Computed values

We ran MACE-MPA-0 (machine-learned potential) on the neutral Ga vacancy (VGa) in GaAl3P3As (space group Pmm2) (supercell size: 32 atoms, reference: pure elements) and found that its ΔEf is 3.42 eV.